Computed values

TASK run on interstitial H near the interface of SiO2 on the polar faces of 4H-SiC (model 3), 1.2 Å into the amorphous SiO2 from interface 1, the Si face, (0001), of 4H-SiC against SiO2, bonded to 1 C at charge +1, bonded to 1 Si at charge -1 (remark: one site in one model; shallow levels aren't counted) finished: lowest-formation-energy charge state with the Fermi level at the valence band edge of 4H-SiC = 1 e, most stable charge state when E_F lies at the CBM of 4H-SiC = -1 e